IrCo2PdSi8 [#123] by GGA-PBE => ΔEf -0.42 eV/atom
BaAlSi [P-6m2], -0.5% biaxial strain in the (0001) plane by PET-OMAD-S (machine-learned potential) (remark: without LO-TO splitting) => highest Γ-point phonon frequency 413 cm⁻¹
Be3Zn3SSe5 [#156] by GGA-PBEsol => hole conductivity effective mass (directional harmonic mean) 0.399 m0
Ga4TeSe3 [#156], +2.25% uniaxial strain along [11-20] by rVV10 => lattice parameter a 3.939 angstrom, unit-cell edge length c 16.17 angstrom, crystallographic density Dx 4.851 g/cm³, average nearest-neighbour interatomic distance 2.524 angstrom, smallest first-neighbour distance of tellurium 2.658 angstrom, longest center-to-vertex distance in the Te coordination polyhedron 2.668 angstrom
Cs2AlGaS4 [#5] by rev-vdW-DF2 => hole conductivity effective mass (directional harmonic mean) 2.066 m0
SrLa2Cu2O6 [#139] by GGA-PBEsol => cell volume per atom 13.1 Å^3/atom
tetragonal tungstic oxide [#129], -0.75% biaxial strain in the (001) plane by GGA-PBEsol => strain perpendicular to the (001) plane 0.686 %
VTiCN [P4/mmm], -1% uniaxial strain along [001] by r²SCAN => mean density of states in a window of roughly ±0.2 eV centred on EF 0.509 states/eV per atom, Fermi-surface average of vF 5.146 10⁵ m/s
aluminum antimonide [#63] by PET-OMat-S (machine-learned potential) => lowest q = 0 optical phonon frequency ν_opt (minus sign if imaginary) 43.59 cm⁻¹
InAlO3 [#160] by GGA-PBEsol => cell volume per atom 10.9 Å^3/atom
HfNb3N4 [#25], +1.5% biaxial strain in the (010) plane by GGA-PBEsol => longest center-to-vertex distance in the N coordination polyhedron 2.240 angstrom, strain perpendicular to the (010) plane -0.815 %
La2ScHf [#25] by GGA-PBEsol => ΔEf 0.24 eV/atom